Crystal	Symmetry	Theory	Result
La4BiSbO4	Cmmm	DFT-r2SCAN	average distance between Sb and its 20 nearest neighbours 3.918 Å
YScInN3	P2/m	DFT-PBEsol	volume per atom 12.7 Å³ per atom
Co2ZnGe2	P-3m1	HSEsol	frequency of the lowest Γ-point optical mode (negative values denote imaginary frequencies) 146.2 cm-1
SiCO4	P1	MACE-MPA-0 (machine-learned potential)	S-wave velocity of the polycrystalline material 3.965 km/s; Debye temperature Θ_D from the average sound velocity 565.0 K